Calculated properties

InGaZnO₄ in the amorphous phase, Zn atom (bonded to 4 O; 3.59 Å from the defect) at interstitial H (charge -1; as H on metal; nearest metals Zn at 1.6 Å, Ga at 1.9 Å, Zn at 2.7 Å, Zn at 3.0 Å and Zn at 3.6 Å) by LAK on r2SCAN geometries (remark: such values missed their lab check; a learned potential made the glass; usually not the lowest form at this charge) => QCC C_Q for Zn-67 20.9 MHz
gas-phase electron-impact dissociative ionization e + AlCl₂(OCH₂CF₃) → AlCl₂⁺ + OCH₂CF₃ + 2e by B2GP-PLYP-D3(BJ)//ωB97X-D3(BJ) (remark: not checked against measurements) => thermodynamic energy threshold E_thr at 0 K 12.86 eV
SiH₂Br₂(a) → SiH₂Br(a) + Br(a) on the Si-terminated (101̄2) face of TaSi₂ by rev-vdW-DF2 (remark: this method missed its lab check; it probably has a faster way to split) => energy barrier for the surface reaction from the adsorbed initial state 0.18 eV, transition-state energy referenced to the vapour-phase reactant -0.81 eV
orthorhombic Pca2₁ HfO₂, in-plane cell vectors of the polar phase's (011) plane scaled by -3% biaxial strain, own orientation of lowest energy by PBEsol (remark: not checked against measurements) => energy difference from the polar Pca2_1 film, E − E_film(Pca2_1) 0.0 meV per formula unit